Neutral antisite Cu on the Pd sublattice (CuPd) in Cu2InPd [No. 123] (32-atom cell) was studied in r²SCAN, where its DOS within ~0.4 eV of E_F equals 0.353 states/eV per atom. Within mBEEF, a neutral Ge monovacancy (VGe) (site 3 of 5) in Ge3Sn [No. 5] (36-atom cell) is found to have a DOS within ~0.4 eV of E_F of 0.193 states/eV per atom. Zn substituting for Ni (ZnNi) (site 5 of 6) in Ni15SbSn4 [No. 123] (6.67% Zn) was studied in r²SCAN (remark: doubtful: the average over energy may be far from the value at the Fermi level itself, and can even change the other way), where its DOS within ~0.4 eV of E_F equals 0.646 states/eV per atom. Within rVV10, HfZr2TiSe8 [P3m1] is found to have a DOS within ~0.4 eV of E_F of 0.240 states/eV per atom. Within r2SCAN+SOC, Al3Ga2NiSc3 [No. 157] is found to have a DOS within ~0.4 eV of E_F of 0.295 states/eV per atom. Within r²SCAN, Nb substituting for Pt (site 1 of 2) in SnPt3Se8 [P-3m1] (1 in 9) is found to have a DOS within ~0.4 eV of E_F of 0.173 states/eV per atom. Cu3SbTeS3 [Cm] was studied in GGA-PBEsol, where its DOS within ~0.4 eV of E_F equals 0.429 states/eV per atom and its E_mix (ref. Cu3SbS4 and Cu3SbTe4, both I-42m) equals 23.58 meV per atom. Ag3Sn [No. 221] was studied in OFR2 (remark: doubtful), where its DOS within ~0.4 eV of E_F equals 0.286 states/eV per atom.